Simulation summary

At the Meep, on r2SCAN with the gap of G0W0 from r2SCAN level, Na$_{2}$Er$_{2}$B$_{2}$TeO$_{10}$ (P2$_{1}$/c, no. 14) (gap: G0W0, wavelength: 193, period: 100, width: 30, height: 150) shows a wire-grid extinction ratio at 193 nm of 0.0 dB and a wire-grid transmittance at 193 nm of 96 %.
According to Meep, on r2SCAN, Y2Co3Ru (R-3m) has a wire-grid extinction ratio at 193 nm of 12.4 dB and a wire-grid transmittance at 193 nm of 27 %.
At the Meep, on r2SCAN level, In2BiTe (R-3m) shows a wire-grid extinction ratio at 193 nm of 12.1 dB and a wire-grid transmittance at 193 nm of 25 %.
According to Meep, on r2SCAN with the gap of HSE06, PbBi$_{2}$Se$_{4}$ (R$\bar{3}$m, no. 166) has a wire-grid extinction ratio at 193 nm of 6.5 dB and a wire-grid transmittance at 193 nm of 21 %.
According to Meep, on r2SCAN, PdCu$_{4}$ (P4$_{2}$/m, no. 84) has a wire-grid extinction ratio at 193 nm of 11.2 dB and a wire-grid transmittance at 193 nm of 24 %.
At the Meep, on r2SCAN level, MnCuZnGa (Pmmm) shows a wire-grid extinction ratio at 193 nm of 16.7 dB and a wire-grid transmittance at 193 nm of 29 %.
According to Meep, on r2SCAN+U with the gap of HSE06, pseudobrookite-type cobalt dititanate has a wire-grid extinction ratio at 193 nm of 41.8 dB and a wire-grid transmittance at 193 nm of 27 %.
According to Meep, on r2SCAN with the gap of HSE06, La$_{6}$In$_{11}$NbO$_{28}$ (C2, no. 5) has a wire-grid extinction ratio at 193 nm of 19.3 dB and a wire-grid transmittance at 193 nm of 38 %.
According to Meep, on r2SCAN+rVV10 with the gap of HSE06, chalcopyrite MgSnSb$_{2}$ has a wire-grid extinction ratio at 193 nm of 13.5 dB and a wire-grid transmittance at 193 nm of 30 %.
According to Meep, on r2SCAN+rVV10 with the gap of HSE06, Sb$_{2}$AsS$_{2}$ (C2/m, no. 12) has a wire-grid extinction ratio at 193 nm of 16.6 dB and a wire-grid transmittance at 193 nm of 32 %.
At the an index that was given by hand level, Rh$_{2}$InAs (P2$_{1}$/c, no. 14) (gap: HSE06, wavelength: 193, period: 100, width: 30, height: 150) (remark: with an index that was given by hand) shows a wire-grid extinction ratio at 193 nm of 17.6 dB, a wire-grid transmittance at 193 nm of 31 %, a film's refractive index n at 193 nm of 1.39 and a film's extinction coefficient k at 193 nm of 2.33.
At the Meep, on r2SCAN level, GdIr$_{3}$B$_{2}$ (P6/mmm, no. 191) shows a wire-grid extinction ratio at 193 nm of 27.9 dB and a wire-grid transmittance at 193 nm of 28 %.
According to Meep, on r2SCAN, ZrAuGa (P$\bar{6}$m2, no. 187) has a wire-grid extinction ratio at 193 nm of 20.5 dB and a wire-grid transmittance at 193 nm of 33 %.
According to Meep, on r2SCAN+rVV10, BiPtTe (P213) (gap: HSE06, wavelength: 193, period: 100, width: 30, height: 300) has a wire-grid extinction ratio at 193 nm of 32.3 dB and a wire-grid transmittance at 193 nm of 12 %.
At the Meep, on r2SCAN with the gap of HSE06 level, calcium bismuthide (Ca$_{3}$Bi$_{2}$) (P$\bar{3}$m1, no. 164) shows a wire-grid extinction ratio at 193 nm of 6.8 dB and a wire-grid transmittance at 193 nm of 22 %.
According to Meep, on r2SCAN, Ag2Zn7 (Cmcm) has a wire-grid extinction ratio at 193 nm of 2.0 dB and a wire-grid transmittance at 193 nm of 21 %.